Q: What does transition-state theory on ωB97M-V//r²SCAN+rVV10 give for the reaction O-H* + Ru(EtCp)(NC4H4) → O-Ru(EtCp)* + pyrrole (Ru(EtCp)(NC4H4) = (ethylcyclopentadienyl)(pyrrolyl)ruthenium) at a full inhibitor layer of (dimethylamino)trimethylsilane (bound by SiMe3(NMe2) + H* → SiC3H9* + C2H7N; 2.8 per nm²) on amorphous SiO2 with 4.1 OH per nm² (1.45 nm² cell, gas at 10 Pa) (remark: not checked against measurements; one patch of a glass that a learned potential made; the slab has a lower form; with estimated vibrations)?
A: The log10 of the site-normalised net rate (s⁻¹) at 150 °C, parallel reactions not considered is -7.5, the log10 of the site-normalised net rate (s⁻¹) at 250 °C, parallel reactions not considered is -5.4 and the log10 of the site-normalised net rate (s⁻¹) at 350 °C, parallel reactions not considered is -4.0.

Task: estimate the optB88-vdW//r²SCAN+rVV10 result for the reaction C3H9OSi* + H2O → C3H10OSi + OH* at a full inhibitor layer of (dimethylamino)trimethylsilane (bound by SiMe3(NMe2) + H* → SiC3H9* + C2H7N; 2.5 per nm²) on disordered RuO2 layer on Ru(0001), with 3.8 OH per nm² (a model of ruthenium's native oxide) (1.57 nm² cell) (remark: r2SCAN+rVV10 missed its lab check on layers' densities and losses; a higher saddle may lie on the way; its electronic state is in doubt; one patch of a glass that a learned potential made).
Answer: energy barrier with respect to the adsorbed state 1.12 eV and E_TS − E(separated reactants) 0.34 eV

Q: What does r²SCAN+rVV10 give for the reaction Ru(tmm)(CO)3 → Ru(tmm)(CO)2* + CO (Ru(tmm)(CO)3 = tricarbonyl(trimethylenemethane)ruthenium) at a full inhibitor layer of aniline (bound by aniline → aniline*; 3.3 per nm²) on amorphous HfO2 with 6.7 F per nm² (1.19 nm² cell) (remark: not checked against measurements; from a constrained structure, not a true saddle; one patch of a glass that a learned potential made; the slab has a lower form)?
A: The E_TS − E(separated reactants) is 1.91 eV, the energy barrier with respect to the adsorbed state is 2.52 eV and the transition-state energy difference between the inhibited and uninhibited surfaces (inhibited − uninhibited, each at its best site) is 1.28 eV.

Q: What does transition-state theory on r²SCAN+rVV10 give for the reaction MoO2Cl2 → MoO2Cl* + Cl* at a full inhibitor layer of butanethiol (bound by BuSH + OH* → C4H9S* + H2O; 5.7 per nm²), less one molecule per cell, on wurtzite CoO(0001) with 5.7 bridging OH per nm² (a model of cobalt's native oxide) (1.40 nm² cell, gas at 10 Pa) (remark: not checked against measurements; from a constrained structure, not a true saddle; the top may be a constrained point on the way into the layer; with estimated vibrations)?
A: The log10 of the prefactor of the reaction from the adsorbed state in s⁻¹ at 400 °C is 12.2 and the log10 of the forward rate constant from the adsorbed state (s⁻¹) at 400 °C is 9.2.

Q: What does transition-state theory on rev-vdW-DF2//r²SCAN+rVV10 give for the reaction Ru(tmm)(CO)3 → C7H5O3Ru* + H* (by C-H scission; Ru(tmm)(CO)3 = tricarbonyl(trimethylenemethane)ruthenium) at a full inhibitor layer of (dimethylamino)dimethyl(octyl)silane (bound by SiMe2(nOct)(NMe2) → SiC12H28N* + ½ H2; 1.9 per nm²), less one molecule per cell, on clean (0001) surface of ruthenium (1.57 nm² surface unit cell, gas-phase pressure of 10 Pa) (remark: not checked against measurements; assumes that the H is carried off; from a constrained structure, not a true saddle; the reference layer relaxed to a lower form; the top may be a constrained point on the way into the layer; with estimated vibrations)?
A: The log10 of the site-normalised net rate (s⁻¹) at 150 °C, parallel reactions not considered is 2.7, the log10 of the site-normalised net rate (s⁻¹) at 250 °C, parallel reactions not considered is 1.9 and the log10 of the site-normalised net rate (s⁻¹) at 350 °C, parallel reactions not considered is 1.4.

Task: estimate the transition-state theory on r²SCAN+rVV10 result for the reaction [C2H3O2]* + WF6 → F* + [C2H3O2]WF5* at a full inhibitor layer of acetic acid (bound by AcOH → C2H3O2* + ½ H2; 7.4 per nm²), less one molecule per cell, on clean (110) surface of tungsten (1.48 nm² surface unit cell, gas-phase pressure of 10 Pa) (remark: not checked against measurements; a higher saddle may lie on the way; an unconfirmed saddle; with estimated vibrations).
Answer: log10 of the back-reaction rate constant in s⁻¹ at 400 °C -0.6

Task: estimate the transition-state theory on rev-vdW-DF2//r²SCAN+rVV10 result for the reaction [C9H16N2]* + Ru(tmm)(CO)3 → [C9H16N2]Ru(tmm)(CO)2* + CO (Ru(tmm)(CO)3 = tricarbonyl(trimethylenemethane)ruthenium) at a full inhibitor layer of 1,3-diisopropylimidazol-2-ylidene (bound by IiPr → IiPr*; 1.3 per nm²) on clean (111) surface of copper (1.48 nm² surface unit cell, gas-phase pressure of 10 Pa) (remark: not checked against measurements; from a constrained structure, not a true saddle; with estimated vibrations).
Answer: log10 of the forward rate constant from the adsorbed state (s⁻¹) at 250 °C -24.8

Task: estimate the optB88-vdW//r²SCAN+rVV10 result for the reaction Ru(tmm)(CO)3 → Ru(tmm)(CO)2* + CO* (Ru(tmm)(CO)3 = tricarbonyl(trimethylenemethane)ruthenium) at a full inhibitor layer of butylsilane (bound by SiH3(nBu) → SiC4H11* + ½ H2; 5.6 per nm²) on bare TiN(100) (1.78 nm² cell) (remark: not checked against measurements; from a constrained structure, not a true saddle; its electronic state is in doubt).
Answer: energy barrier with respect to the adsorbed state 5.88 eV

Task: estimate the r²SCAN+rVV10 result for the reaction O-H* + RuO4 → O-RuO3(OH)* on Si-OH/Ge-H-terminated Si₀.₅Ge₀.₅(100), every dimer having OH on its Si and H on its Ge, on alternate sides of the row (A = 1.22 nm² per cell) (remark: this method missed its lab check on barriers; a lower path may exist; one random arrangement of the alloy).
Answer: E_TS − E(separated reactants) -0.35 eV

Q: What does transition-state theory on ωB97M-V//r²SCAN+rVV10 give for the reaction Ru(C5H5)* + H2 → RuH(C5H5)* + H* (with that H on an atom that held the fragment) on β-Si3N4(0001) with 6.0 OH and 6.0 NH per nm², carrying the product of O-H* + RuCp2 → O-Ru(C5H5)* + CpH (1.50 nm² surface unit cell, gas-phase pressure of 10 Pa) (remark: not checked against measurements; a higher saddle may lie on the way; an unconfirmed saddle; from a constrained structure, not a true saddle; the slab has a lower form)?
A: The Arrhenius activation energy referenced to the adsorbed state at 250 °C is 0.95 eV, the log10 of the forward rate constant from the adsorbed state (s⁻¹) at 250 °C is 3.6, the log10 of the back-reaction rate constant in s⁻¹ at 250 °C is 7.8 and the log10 of the forward rate per site in s⁻¹ at 250 °C, ignoring the reverse reaction is -2.0.

Task: estimate the transition-state theory on r²SCAN+rVV10 result for the reaction MoF6 → MoF4* + F* + F* at a full inhibitor layer of butanethiol (bound by BuSH → C4H9S* + ½ H2; 5.9 per nm²) on clean (110) surface of molybdenum (1.54 nm² surface unit cell, gas-phase pressure of 10 Pa) (remark: not checked against measurements; each molecule is taken to wait as the bound ion; from a constrained structure, not a true saddle; the adsorbed precursor is ionized, so this holds only at about one per cell; the inhibitors move aside, over an unknown barrier; the top may be a constrained point on the way into the layer; with estimated vibrations).
Answer: Arrhenius activation energy referenced to the adsorbed state at 400 °C 1.35 eV, log10 of the prefactor of the reaction from the adsorbed state in s⁻¹ at 400 °C 12.2, log10 of the forward rate constant from the adsorbed state (s⁻¹) at 400 °C 2.0 and log10 of the forward rate per site in s⁻¹ at 400 °C, ignoring the reverse reaction 1.3

Task: estimate the optB88-vdW//r²SCAN+rVV10 result for H2 adsorbed on hydroxylated monoclinic ZrO2(-111), with 4.5 bridging OH per nm², carrying the product of Ru(acac)2(CO)2 → Ru(acac)(CO)2* + acac* (A = 1.33 nm² per cell) (remark: not checked against measurements; the precursor's own reaction is doubtful).
Answer: adsorption energy for molecular (undissociated) adsorption, negative if favourable -0.12 eV

Q: What does transition-state theory on optB88-vdW//r²SCAN+rVV10 give for the reaction O-H* + HfCp(NMe2)3 → O-Hf(NMe2)3* + CpH (HfCp(NMe2)3 = (cyclopentadienyl)tris(dimethylamido)hafnium) on Si(100)-(2×1):OH,H (one pair per dimer, OH confined to one side of the dimer row) (1.18 nm² surface unit cell, gas-phase pressure of 10 Pa) (remark: r2SCAN+rVV10 missed its lab check on sticking probabilities; a higher saddle may lie on the way; a lower path may exist; with estimated vibrations)?
A: The log10 of the site-normalised net rate (s⁻¹) at 150 °C, parallel reactions not considered is -0.8, the log10 of the site-normalised net rate (s⁻¹) at 250 °C, parallel reactions not considered is -1.3, the log10 of the site-normalised net rate (s⁻¹) at 350 °C, parallel reactions not considered is -1.6 and the log10 of the site-normalised net rate (s⁻¹) at 450 °C, parallel reactions not considered is -1.8.

Q: What does rev-vdW-DF2//r²SCAN+rVV10 give for the reaction C8H11O2Si* + H2 → C8H12O2Si + H* at a full inhibitor layer of trimethoxy(phenyl)silane (bound by SiPh(OMe)3 + H* → SiC8H11O2* + CH4O; 1.8 per nm²) on amorphous Al2O3 with 7.2 OH per nm² (1.11 nm² cell) (remark: r2SCAN+rVV10 missed its lab check on layers' densities and losses; one patch of a glass that a learned potential made; the slab has a lower form)?
A: The overall reaction energy, separated reactants to separated products is 2.21 eV.

Q: What does transition-state theory on r²SCAN+rVV10 give for the reaction [C5H7O2]* + CoCp(CO)2 → [C5H7O2]Co(C5H5)(CO)* + CO (CoCp(CO)2 = dicarbonyl(cyclopentadienyl)cobalt) at a full inhibitor layer of acetylacetone (enol) (bound by Hacac → C5H7O2* + ½ H2; 2.7 per nm²), less one molecule per cell, on bare Co(0001) (1.47 nm² cell, gas at 10 Pa) (remark: not checked against measurements; from a constrained structure, not a true saddle; the product can fall back, so it assumes a further step that takes 1 s; with estimated vibrations)?
A: The log10 of the site-normalised net rate (s⁻¹) at 150 °C, parallel reactions not considered is -8.9, the log10 of the site-normalised net rate (s⁻¹) at 250 °C, parallel reactions not considered is -6.8 and the log10 of the site-normalised net rate (s⁻¹) at 350 °C, parallel reactions not considered is -3.2.

Task: estimate the r²SCAN+rVV10 result for H2 adsorbed on amorphous TiO2 with 4.1 OH per nm², carrying the product of O-H* + MoO2Br2 → O-MoO2Br* + HBr (1.46 nm² cell) (remark: one patch of a glass that a learned potential made; the precursor's own reaction is doubtful).
Answer: nearest-neighbour distance from the molecule's H to surface Ti 3.16 Å and net QTAIM (Bader) charge of the adsorbed species 0.00 e